{"compound": "RuCo5", "space_group": "P2/m", "system": "+1% uniaxial strain along [010], other dimensions held", "method": "GGA-PBE", "mean distance to the nearest neighbour [Å]": 2.493, "shortest distance from Co to its first shell of neighbours [Å]": 2.466, "longest distance from Co to its first shell of neighbours [Å]": 2.580}
{"compound": "Ba2NF", "space_group": "P-3m1", "system": "+4.5% biaxial strain in the (0001) plane, other dimensions held", "method": "GGA-PBE", "mean distance to the nearest neighbour [Å]": 2.875, "shortest distance from F to its first shell of neighbours [Å]": 3.064, "longest distance from F to its first shell of neighbours [Å]": 3.064}
{"compound": "MnFe3", "space_group": "P4/mmm", "system": "+3% (100) biaxial strain, out-of-plane dimension fixed", "method": "GGA-PBEsol", "mean distance to the nearest neighbour [Å]": 2.452, "shortest distance from Mn to its first shell of neighbours [Å]": 2.447, "longest distance from Mn to its first shell of neighbours [Å]": 2.447}
{"compound": "monoclinic NiWO4", "system": "-3% (100) biaxial strain, out-of-plane dimension fixed", "method": "GGA-PBEsol", "mean distance to the nearest neighbour [Å]": 1.865, "shortest distance from O to its first shell of neighbours [Å]": 1.811, "longest distance from O to its first shell of neighbours [Å]": 2.064}
{"compound": "In3GaAsSb3", "space_group": "Pmm2", "system": "+3.6% shear strain between [100] and [010]", "method": "r²SCAN", "mean distance to the nearest neighbour [Å]": 2.722, "shortest distance from Sb to its first shell of neighbours [Å]": 2.684, "longest distance from Sb to its first shell of neighbours [Å]": 2.814}
{"compound": "BaSrZrPbO6", "space_group": "Pmmm", "system": "using the BaSrZrTiO6 cell parameters", "method": "GGA-PBE", "mean distance to the nearest neighbour [Å]": 2.198, "mean distance from the Pb site to its 6 nearest neighbours [Å]": 2.069}
{"compound": "KSrCO3F", "space_group": "P-6m2", "system": "+3% (11-20) biaxial strain, out-of-plane dimension fixed", "method": "GGA-PBE", "mean distance to the nearest neighbour [Å]": 1.881, "shortest distance from C to its first shell of neighbours [Å]": 1.304, "longest distance from C to its first shell of neighbours [Å]": 1.308}
{"compound": "Co2PdSi6", "space_group": "P-3m1", "system": "using the Co2NiSi6 cell parameters", "method": "GGA-PBEsol", "mean distance to the nearest neighbour [Å]": 2.238, "mean distance from the Pd site to its 8 nearest neighbours [Å]": 2.395}
{"compound": "ordered Cd0.2Hg0.8Te", "space_group": "I-4m2", "system": "+1.5% (100) biaxial strain, out-of-plane dimension fixed", "method": "GGA-PBE", "mean distance to the nearest neighbour [Å]": 2.904, "shortest distance from Cd to its first shell of neighbours [Å]": 2.895, "longest distance from Cd to its first shell of neighbours [Å]": 2.905}
{"compound": "ordered Ge0.4Si0.6", "space_group": "Imm2", "system": "+1% axial strain along [001] at fixed cross-section", "method": "r²SCAN", "mean distance to the nearest neighbour [Å]": 2.392, "shortest distance from Si to its first shell of neighbours [Å]": 2.374, "longest distance from Si to its first shell of neighbours [Å]": 2.409}
{"compound": "Pb5SSe2Te2", "space_group": "R3m", "system": "+2.4% (0001) biaxial strain, out-of-plane dimension fixed", "method": "GGA-PBEsol", "mean distance to the nearest neighbour [Å]": 3.113, "shortest distance from Se to its first shell of neighbours [Å]": 3.103, "longest distance from Se to its first shell of neighbours [Å]": 3.120}
{"compound": "ordered W0.5Mo0.5", "space_group": "Pmmm", "system": "-4.5% (100) biaxial strain, out-of-plane dimension fixed", "method": "GGA-PBEsol", "mean distance to the nearest neighbour [Å]": 2.639, "shortest distance from W to its first shell of neighbours [Å]": 2.638, "longest distance from W to its first shell of neighbours [Å]": 2.646}